Compound & Space group & Functional & Result & measured \\
\hline
As$_{4}$Ba$_{2}$Ga$_{2}$Mg & No. 12 & r2SCAN+rVV10 & quadrupole coupling size (Mg) 13.3 MHz; highest NQR line (Mg) 3.98 MHz; field gradient Vzz (Ga) -5.30 ×10²¹ V/m²; field gradient's asymmetry (Ga) 0.79; quadrupole coupling size (Ga) 21.9 MHz; highest NQR line (Ga) 12.0 MHz & - \\
Ti2Mo3Si3 & Ibam & r2SCAN & states at the Fermi level 0.55 per eV per atom & - \\
Ag4Au7Al & P-3m1 & r2SCAN & resistivity times mean free path along worst axis 15.2 ×10⁻¹⁶ Ω m² & - \\
C₁₂H₈AgN₃O₅ & P1̄, No. 2 & r2SCAN+rVV10 & electron density of states mass 3.9 m_e; effective density of conduction states at 300 K 2e+20 per cm³; distance to the next conduction band 0.06 eV; hole mass 3.2 m_e; hole density of states mass 5.3 m_e; effective density of valence states at 300 K 3e+20 per cm³ & - \\
AcCoN3 & C2/m & r2SCAN shifted to the HSE06 gap & refractive index at 589 nm (at 16° from a) 2.30; refractive index at 589 nm (along b) 2.76; refractive index at 589 nm (at 27° from c) 4.56 & - \\
CoCrO$_{6}$Y$_{2}$ & No. 14 & r2SCAN+U & hole mass (along b) 3.6 m_e; hole mass (at 14° from the normal to the ab plane) 3.7 m_e; hole mass (at 14° from a) 4.0 m_e & - \\
CoNi$_{4}$ & No. 166 & r2SCAN & volume 10.6 Å³/atom & - \\
α-rhombohedral B & - & r2SCAN & mean electron mass 0.76 m_e & B (β-rhombohedral, R-3m): electron mass = 4.5 m_e \\
MoNiO$_{6}$Sr$_{2}$ & No. 225 & HSE06 & calculated least direct gap 3.62 eV & - \\
Cl$_{7}$IMn$_{3}$ & No. 8 & r2SCAN+U+rVV10 & states at Fermi level with spin-orbit coupling 0.18 per eV per atom & - \\
Ag5SbO5 & C2/m & r2SCAN & hole mass (along b) 3.8 m_e; hole mass (at 17° from c) 4.7 m_e; hole mass (at 17° from the normal to the bc plane) 10 m_e & - \\
Fe$_{2}$O$_{24}$P$_{6}$Ti$_{3}$V & No. 1 & r2SCAN+U & elastic constant (C24) -6.7 GPa; elastic constant (C25) 1.4 GPa; elastic constant (C26) -26.0 GPa; elastic constant (C34) -7.8 GPa; elastic constant (C35) -14.2 GPa; elastic constant (C36) -4.7 GPa & - \\